Computed values

GGA-PBE predicts that rhombohedral Zr4Ti2NbN7 (space group R-3m, rhombohedral) has a formation energy per atom of -1.61 eV per atom.
MACE-MPA-0 (machine-learned potential) predicts that rhombohedral TiBiRu2O6 (space group R3, rhombohedral) has a Voigt–Reuss–Hill shear modulus of 22.18 GPa, a Young's modulus E in the Hill approximation of 63.98 GPa, a C11 of 220.4 GPa, a C12 of 163.1 GPa, a C13 of 174.7 GPa and a C33 of 205.7 GPa.
GGA-PBE predicts that cubic WMn (space group Pm-3m, cubic) (remark: doubtful) has a volume per atom of 13.5 Å^3/atom.
PBE0@PBE predicts that tetragonal ordered ZnS0.5Se0.5 (space group P-4m2, tetragonal) ((100)-plane biaxial strain: +1.5%) has a calculated VBM–CBM gap of 3.29 eV.
revPBE gives a two-dimensional crystal of TiSe2 (titanium diselenide) a DOS within ~0.2 eV of EF of 0.301 states/eV per atom.
SevenNet-0 (machine-learned potential) gives trigonal AuBiTe2 (space group P3m1, trigonal) a volume per atom of 37.6 Å^3/atom.
SevenNet-l3i5 (machine-learned potential) predicts that orthorhombic RhAuCu2Zn4 (space group Pmmm, orthorhombic) has a lowest ω_opt(Γ) (< 0 if imaginary) of 69.85 1/cm.
GGA-PBE predicts that KLaTi2O6 (space group I-42m) (-0.8% biaxial strain in the (001) plane) has a strain energy of 1.642 meV atom⁻¹ and a direction-averaged in-plane stress σip (positive for tension) of -2.497 GPa.